At the r2SCAN level, an O atom (bonded to 2 In and 1 Zn; 3.98 Å from the defect) at an O vacancy holding one H (charge +1; as H on metal; the missing O was bonded to 2 In, 1 Ga and 1 Zn; nearest metals Ga at 2.0 Å, In at 2.0 Å, In at 2.5 Å, Zn at 2.8 Å and Zn at 3.5 Å) in low-density amorphous InGaZnO$_4$ (4.75 g/cm³) (remark: not checked against measurements; a learned potential made the glass; without the cell's charged background, about 0.2 eV higher per unit of positive charge; with the core hole its sign may differ) shows an initial-state O 1s core-level binding energy shift relative to the O average in the defect-free film of 0.20 eV and an O 1s binding energy shift in the initial-state approximation, relative to the same atom without the defect of 0.24 eV.